DFT results

At the PBE level, In3AlAs2P2 (Amm2, no. 38) shows a ΔEf of -0.30 eV per atom.